DFT results

bare GaN(10-10), ordered monolayer of the thiol C2H6S (R-SH → RS* + H*, R = ethyl, H* on a surface anion) by r2SCAN+rVV10 on rev-vdW-DF2 geometries (remark: not checked against measurements; a small difference, which magnifies errors) -> differential reaction energy per molecule from 2.43 to 3.04 molecules/nm² (negative = favorable) -3.2 eV, differential reaction energy per molecule from 3.04 to 4.06 molecules/nm² (negative = favorable) -2.9 eV
bare anatase TiO2(101), ordered monolayer of the thiol C6HF5S (R-SH → RS* + H*, R = pentafluorophenyl, H* on a surface anion) by BEEF-vdW on rev-vdW-DF2 geometries (remark: not checked against measurements; a small difference, which magnifies errors) -> differential reaction energy per molecule from 2.07 to 2.58 molecules/nm² (negative = favorable) -0.7 eV, differential reaction energy per molecule from 2.58 to 3.45 molecules/nm² (negative = favorable) -0.2 eV